DFT results

With HSE06, we obtain for the point defect As_i in GaAs (in its lowest form at each charge) (remark: a charge isn't stable at this strain) a thermodynamic transition level ε(+1/0) relative to the valence band maximum at a hydrostatic volumetric strain of +1.5% of 0.946 eV, an ε(+1/0) − E_VBM at -2% (001) biaxial strain, lowest-energy orientation of 1.039 eV, an ε(+1/0) − E_VBM at +2% (001) biaxial strain, lowest-energy orientation of 0.882 eV and a Fermi level above E_V at which the stable charge state changes between +1 and 0, for the lowest-energy defect orientation at +1% strain under uniaxial stress along [110] of 0.903 eV.
Calculations on C on Al's site in wurtzite AlN (space group P63mc) (in its lowest form at each charge) with HSE06 (remark: not checked against measurements) yield a thermodynamic transition level ε(0/-1) relative to the valence band maximum at a hydrostatic volumetric strain of +1.5% of 3.994 eV, a Fermi level above E_V at which the stable charge state changes between 0 and -1, with +2% biaxial strain in the (001) plane of 3.863 eV, a Fermi level above E_V at which the stable charge state changes between 0 and -1, for the lowest-energy defect orientation at -1% strain under uniaxial stress along [100] of 4.038 eV and a Fermi level above E_V at which the stable charge state changes between 0 and -1, for the lowest-energy defect orientation at +1% strain under uniaxial stress along [100] of 3.983 eV.
Calculations on the Al_Ti–N_O center in anatase TiO2 (in its lowest form at each charge) with HSE06 (remark: an unsure charge correction; the supercell may bias an open shell's anisotropy; not checked against measurements) yield a thermodynamic transition level ε(+4/+1) relative to the valence band maximum at a hydrostatic volumetric strain of +1.5% of 2.339 eV and a Fermi level above E_V at which the stable charge state changes between +4 and +1, for the lowest-energy defect orientation at +1% strain under uniaxial stress along [100] of 2.306 eV.
With HSE06, we obtain for the N_O–N_O center in cubic In2O3 (in its lowest form at each charge) (remark: the supercell may bias an open shell's anisotropy; a charge isn't stable at this strain; not checked against measurements) a thermodynamic transition level ε(+2/+1) relative to the valence band maximum at a hydrostatic volumetric strain of +1.5% of 2.565 eV and an ε(+2/+1) − E_VBM at +2% (001) biaxial strain, lowest-energy orientation of 2.547 eV.
Calculations on the N_Ge–H_i center in Ge (in its lowest form at each charge) with HSE06 (remark: unreliable, as a carrier is only weakly bound; a charge isn't stable at this strain) yield a thermodynamic transition level ε(0/-1) relative to the valence band maximum at a hydrostatic volumetric strain of +1.5% of 0.688 eV, an ε(0/-1) − E_VBM at +2% (001) biaxial strain, lowest-energy orientation of 0.464 eV, a Fermi level above E_V at which the stable charge state changes between 0 and -1, for the lowest-energy defect orientation at -1% strain under uniaxial stress along [110] of 0.693 eV and a Fermi level above E_V at which the stable charge state changes between 0 and -1, for the lowest-energy defect orientation at +1% strain under uniaxial stress along [110] of 0.690 eV.
With HSE06, we obtain for a vacancy of Ga in CuAu-I ordered InGaAs2 (space group P-4m2) (an ordered alloy, in its lowest form at each charge) (remark: a charge isn't stable at this strain; not checked against measurements) a thermodynamic transition level ε(-2/-3) relative to the valence band maximum at a hydrostatic volumetric strain of +1.5% of 0.547 eV and a Fermi level above E_V at which the stable charge state changes between -2 and -3, with +2% biaxial strain in the (001) plane of 0.596 eV.
With HSE06, we obtain for the P_C–H_i center in 4H-SiC (in its lowest form at each charge) (remark: the pair may not be bound; it may have changed its form; not checked against measurements) a thermodynamic transition level ε(+2/0) relative to the valence band maximum at a hydrostatic volumetric strain of +1.5% of 1.142 eV.
With HSE06, we obtain for the point defect Ge_Zn in zinc-blende ZnS (space group F-43m) (in its lowest form at each charge) (remark: a charge isn't stable at this strain; not checked against measurements) a thermodynamic transition level ε(+2/+1) relative to the valence band maximum at a hydrostatic volumetric strain of +1.5% of 1.658 eV, a Fermi level above E_V at which the stable charge state changes between +2 and +1, with +2% biaxial strain in the (001) plane of 1.563 eV, a (+2/+1) charge transition level above the VBM at -1% strain under uniaxial stress along [110] of 1.609 eV and a (+2/+1) charge transition level above the VBM at +1% strain under uniaxial stress along [110] of 1.627 eV.
With HSE06, we obtain for a vacancy of N in wurtzite GaN (space group P63mc) (in its lowest form at each charge) (remark: a charge isn't stable at this strain; not checked against measurements) a thermodynamic transition level ε(+1/0) relative to the valence band maximum at a hydrostatic volumetric strain of +1.5% of 3.154 eV and a Fermi level above E_V at which the stable charge state changes between +1 and 0, with +2% biaxial strain in the (001) plane of 3.094 eV.